| Crystal | Space group | Case | Method | Remark | Isotropic ⁶⁹Ga hyperfine coupling a [MHz] | Axial ⁶⁹Ga hyperfine coupling b (A∥ = a + 2b) [MHz] |
|---|---|---|---|---|---|---|
| wurtzite GaN | P63mc | Cd on Ga's site next to Mn on Ga's site, charge -1, spin 2, about Cs symmetry, nucleus: Ga with 4 N at 1.95 Å, 3.18 Å from the atom with the most spin, mean of 2 alike | r2SCAN on HSE06 geometries | the isotropic part lacks core polarization; in a test radical the isotropic part was over 25% off the all-electron value | 12.4 | 0.67 |
| beta-gallium oxide | - | complex formed by an In-on-Ga substitution and interstitial O (In_Ga–O_i), charge -1, spin 1/2, on the Ga site with 6 O at a mean 2.00 Å, about C1 symmetry, nucleus: Ga with 6 O at 1.85 to 2.10 Å, 3.36 Å from the atom with the most spin | PBEsol on HSE06 geometries | this charge is never the stable one; the isotropic part lacks core polarization | -29.4 | 0.72 |
| ZB gallium arsenide | - | complex formed by an As-on-Ga antisite defect and a B-on-Ga substitution (As_Ga–B_Ga), charge +1, spin 1/2, about Cs symmetry, nucleus: Ga with 4 As at 2.45 to 2.49 Å, 5.72 Å from the atom with the most spin | PBEsol on HSE06 geometries | the isotropic part lacks core polarization | 119 | 4.89 |
| cubic gallium phosphide | - | complex formed by an O-on-P substitution and a S-on-P substitution (O_P–S_P), charge +1, spin 1/2, about Cs symmetry, nucleus: Ga with 2 P at 2.37 Å and 1 S at 2.46 Å, with the most spin | DD-PBE0 on HSE06 geometries | this charge is never the stable one; the isotropic part lacks core polarization | 2439 | 72.8 |